Simulation summary

NiSi2, (375) surface plane, fluorite structure, unreconstructed, terrace ending in a whole Si-Ni-Si layer, vicinal to (111), second lowest-energy edge termination in PBEsol at midway chemical potentials, whose least coordinated atom is Si with 5 neighbours, stoichiometric; RPBE on rescaled PBEsol geometries (remark: not checked against measurements); surface energy γ 1.06 J m⁻²
a free-standing (110) film of 8 cation layers cut from monoclinic (P21/c) Hf0.5Zr0.5O2, Hf and Zr in alternate planes, with 1 × (O added as a peroxide) on each face per 38 Å² cell; r2SCAN on r2SCAN+rVV10 geometries (remark: not checked against measurements); surface energy γ (mean of both faces, relative to the crystal and free O2 at 0 K) 1.66 J m⁻²; relative energy (references: bulk monoclinic P21/c and free O2, 0 K) 494.2 meV per cation; bulk energy difference ΔE, parent phase minus monoclinic (P21/c) phase 0.3 meV per cation; energy to add oxygen from O2 to the adsorbate-free film as peroxide, per added atom (negative if downhill) 0.194 eV; size of the vacuum-level shift from one face to the other 0.09 eV
substrate-free film of 10 cation layers cut parallel to (11-20) from a wurtzite-type AlN crystal (P63mc), with 4 H2O taken up on each face per 27 Å² cell; r2SCAN on r2SCAN+rVV10 geometries (remark: the same calculation in r2SCAN+rVV10 missed its lab check); surface energy γ (mean of both faces, relative to the crystal and free H2O at 0 K) -2.70 J m⁻²
free-standing TiO2 in the rutile structure (P42/mnm, (001) slab, thickness = 10 cation layers), 2×2 cell, with 3 × (O added as a peroxide) on each face per 84 Å² cell; one-shot HSE06 on r2SCAN+rVV10 orbitals and geometries (remark: not checked against measurements); surface energy γ (mean of both faces, relative to the crystal and free O2 at 0 K) 1.60 J m⁻²; energy to add oxygen from O2 to the adsorbate-free film as peroxide, per added atom (negative if downhill) 0.491 eV; ΔIP vs. bare film (bulk VBM reference, mean of both surfaces) 1.10 eV
substrate-free (11-20) slab of 7 cation planes cut from hexagonal La2O3 (space group P-3m1), indexed on a 3.9 × 3.9 × 6.1 Å cell, bare; LDA on r2SCAN+rVV10 geometries (remark: not checked against measurements); surface energy γ (mean of both faces) 1.22 J m⁻²; energy with respect to the hexagonal (P-3m1) bulk polymorph 450.3 meV per cation; size of the vacuum-level shift from one face to the other 0.01 eV
a free-standing (11-20) film of 6 cation layers cut from α (corundum, R-3c) Al2O3, indexed on a 4.8 × 4.8 × 13.0 Å cell, with 1 × (3 O replaced by 2 N) on each face per 36 Å² cell; r2SCAN on r2SCAN+rVV10 geometries (remark: not checked against measurements); surface energy γ (mean of both faces, relative to the crystal and free NH3 and H2O at 0 K) 4.61 J m⁻²; formation energy relative to the bulk α (corundum, R-3c) phase and gas-phase NH3 and H2O at 0 K 852.5 meV per cation; ΔE per 3 O → 2 N substitution (vs. bare film, NH3 in, H2O out, negative if favorable) 5.149 eV; size of the vacuum-level shift from one face to the other 0.00 eV
free-standing fluorite (Fm-3m) CeO2(100) slab with 6 cation layers, at +2% biaxial strain, bare; one-shot HSE06 on r2SCAN+rVV10 orbitals and geometries (remark: not checked against measurements); surface energy γ (mean of both faces, relative to the equally strained crystal) 1.46 J m⁻²; energy relative to the bulk cubic (fluorite, Fm-3m) phase without strain 531.5 meV per cation; energy of the equally strained crystal that it was cut from relative to the bulk cubic (fluorite, Fm-3m) phase without strain 67.5 meV per cation
substrate-free film of 10 cation layers cut parallel to (11-20) from a wurtzite-type ZnO crystal (P63mc), with 1 × (O replaced by 2 Cl) on each face per 29 Å² cell; LDA on r2SCAN+rVV10 geometries (remark: not checked against measurements); surface energy γ (mean of both faces, relative to the crystal and free HCl and H2O at 0 K) 0.08 J m⁻²; energy relative to the bulk wurtzite (P63mc) phase and free HCl and H2O at 0 K 14.3 meV per cation; reaction energy ΔE_r of the pristine film with HCl, releasing H2O, per O replaced by 2 Cl (negative if favourable) -2.071 eV; size of the vacuum-level shift from one face to the other 0.01 eV
free-standing (011) slab of nonpolar orthorhombic (Pbcn) HfO2 with 3 cation layers, indexed on a 4.9 × 5.7 × 5.2 Å cell, bare; PBEsol on r2SCAN+rVV10 geometries (remark: not checked against measurements; it may have no barrier to the lower form; only metastable); surface energy γ (mean of both faces) 1.84 J m⁻²; energy measured from that of the bulk P21/c monoclinic structure 1580.4 meV per cation; size of the vacuum-level shift from one face to the other 0.14 eV
a free-standing (110) film of 8 cation layers cut from α-PbO2-type (Pbcn) GeO2, indexed on a 4.3 × 5.3 × 4.8 Å cell, bare; one-shot HSE06 on r2SCAN+rVV10 orbitals and geometries (remark: not checked against measurements); surface energy γ (mean of both faces) 1.30 J m⁻²; E − E_bulk(rutile, P42/mnm) 280.2 meV per cation; bulk energy difference ΔE (parent crystal minus P42/mnm rutile) 115 meV per cation
Ni in Fm-3m, (335) surface plane, unreconstructed, vicinal to (111); LDA on rescaled PBEsol geometries (remark: not checked against measurements); surface energy γ 2.81 J m⁻²; vs measured: Ni (Fm-3m): mean surface energy 2.385 J/m² (high temperature, printed temperature unit doubtful)
free-standing (111) slab of monoclinic (P21/c) ZrO2 with 5 cation layers, with 3 HCl taken up on each face per 49 Å² cell; one-shot HSE06 on r2SCAN+rVV10 orbitals and geometries (remark: not checked against measurements); surface energy γ (mean of both faces, relative to the crystal and free HCl at 0 K) 0.01 J m⁻²; relative energy (references: bulk monoclinic P21/c and free HCl, 0 K) 4.2 meV per cation